At the r2SCAN+rVV10 level, the orthorhombic CuTe(001)/cubic GaP(110) interface shows a shortest distance across the interface of 3.55 Å and an interface dipole of -0.372 eV.
According to r2SCAN+rVV10 with HSE06 band edges, tetragonal AlInAs2(100) [zincblende (110)] on top of cubic GaAs(110) has a valence band lineup (AlInAs2 measured from GaAs) of -0.138 eV and a conduction band lineup (AlInAs2 measured from GaAs) of -0.0457 eV.
At the r2SCAN+rVV10 with HSE06 band edges level, a TiTe2 contact to 1L-MoTe2 (remark: this method failed a lab check: a barrier's change between two contacts, against spectra) shows an electron Schottky barrier of 1.12 eV and a hole Schottky barrier of 0.253 eV.
At the r²SCAN level, Ti3V on top of amorphous ZrO2 (remark: a learned potential made the glass) shows a vacuum work function of the electrode cleaved from the insulator of 3.71 eV and an ideal work of separation with unrelaxed surfaces of 4.55 J/m².
At the r2SCAN+rVV10 with HSE06 band edges level, cubic BN(110) on top of orthorhombic YAlO3(100) shows a valence band lineup (BN measured from YAlO3) of 2.14 eV and a conduction band lineup (BN measured from YAlO3) of 0.578 eV.
According to r2SCAN+rVV10 with HSE06 band edges, the cubic PtSn2(111)/trigonal CaMg2N2(0001) contact (remark: this method failed a lab check: a barrier's change between two metals on one substrate) has an electron Schottky barrier of 2.13 eV and a hole Schottky barrier of 1.18 eV.
According to HSE06 with spin–orbit coupling, an AlP0.4375As0.5625/GaAs heterostructure, strained to AlP0.4375As0.5625 (001) has a conduction band lineup (GaAs measured from AlP0.4375As0.5625) of 0.190 eV, a valence band lineup (AlP0.4375As0.5625 measured from GaAs) of -0.849 eV, a calculated energy gap of AlP0.4375As0.5625 of 2.04 eV and a calculated energy gap of GaAs of 1.38 eV.
According to r²SCAN, Y3Cu4Si4 (Immm) has a magnetization M of 0.00 μB/atom.
At the r2SCAN+rVV10 level, the cubic MgAu(110)/cubic Ge(110) interface shows a shortest distance across the interface of 2.58 Å and an interface dipole of -0.592 eV.
At the HSE06 with r2SCAN's spin-orbit shift level, a bilayer with SnO on top of W0.5Mo0.5Se2 shows a calculated energy gap of W0.5Mo0.5Se2 of 1.76 eV and a calculated energy gap of SnO of 3.96 eV.
According to r2SCAN+rVV10 with HSE06 band edges, the hexagonal Ti2AlN(10-10)/cubic KCl(100) contact (remark: this method failed a lab check: a barrier's change between two metals on one substrate) has an electron Schottky barrier of 1.23 eV and a hole Schottky barrier of 5.36 eV.
According to r2SCAN+rVV10, Rh(111) on SnO2-terminated BaSnO3(001) (cubic perovskite type) has an equilibrium interfacial distance d_0 of 2.20 Å.
According to r2SCAN+rVV10 with HSE06 band edges, rhombohedral NaYS2(0001) on top of orthorhombic YCuS2(001) has a valence band lineup (NaYS2 measured from YCuS2) of 0.778 eV and a conduction band lineup (NaYS2 measured from YCuS2) of 1.31 eV.
According to r2SCAN with hybrid band edges, amorphous Ba2Nb2O7 on 4H-SiC (remark: a learned potential made the glass) has a valence band lineup (4H-SiC measured from Ba2Nb2O7) of 3.04 eV.
At the r2SCAN+rVV10 with HSE06 band edges level, the cubic V(100)/cubic CdTe(100) contact (remark: this method failed a lab check: a barrier's change between two metals on one substrate) shows an electron Schottky barrier of -0.138 eV and a hole Schottky barrier of 1.43 eV. Experimentally, V on CdTe has a Schottky barrier for holes of 1.07 eV.
At the r2SCAN with HSE06 band edges level, Ni3Ge on SiGe(001) shows an electron Schottky barrier of 0.681 eV and a hole Schottky barrier of 0.353 eV.
According to r2SCAN+rVV10, the cubic CoSi(110)/orthorhombic NiSb2(101) interface has an ideal work of separation (W_sep) of 1.66 J/m², a shortest distance across the interface of 2.26 Å and a work function of CoSi minus that of NiSb2 of 0.390 eV.
According to r2SCAN+rVV10, Pnma IrGe(011) on Pnma IrSi(011) has an ideal work of separation (W_sep) of 3.79 J/m², a shortest distance across the interface of 2.42 Å and a work function of IrGe minus that of IrSi of -0.123 eV.
At the r2SCAN+rVV10 level, the rhombohedral Ga2O3(10-11)/monoclinic ScNbO4(010) interface, lattice match 2 shows an ideal work of separation (W_sep) of 1.31 J/m², a shortest distance across the interface of 1.98 Å and an interface dipole of 0.737 eV.
At the r2SCAN+rVV10 with HSE06 band edges level, P63/mmc NbSe2(0001) on C2/m ZnV2O6(001), fit 3 (remark: this method failed a lab check: a barrier's change between two metals on one substrate) shows an electron Schottky barrier of 1.86 eV and a hole Schottky barrier of 1.72 eV.
According to r2SCAN+rVV10, the monoclinic LaTaO4(001)/tetragonal CoF2(100) interface, lattice match 2 has an ideal work of separation (W_sep) of 1.56 J/m², a shortest distance across the interface of 1.94 Å and an interface dipole of -2.34 eV.
According to HSE06 with spin–orbit coupling, Si0.53125Ge0.375Sn0.09375/Ge on Si0.5Ge0.5(110) has a conduction band lineup (Ge measured from Si0.53125Ge0.375Sn0.09375) of 0.216 eV, a valence band lineup (Si0.53125Ge0.375Sn0.09375 measured from Ge) of -0.330 eV, a calculated energy gap of Si0.53125Ge0.375Sn0.09375 of 0.663 eV and a calculated energy gap of Ge of 0.548 eV.
At the HSE06 with r2SCAN's spin-orbit shift level, a bilayer with MgI2 on top of ZrNCl shows a calculated energy gap of ZrNCl of 2.88 eV and a calculated energy gap of MgI2 of 4.25 eV.
According to r2SCAN+rVV10 with HSE06 band edges, the hexagonal Ti3SiC2(0001)/tetragonal CuAlS2(101) contact (remark: this method failed a lab check: a barrier's change between two metals on one substrate) has an electron Schottky barrier of 1.33 eV and a hole Schottky barrier of 1.80 eV.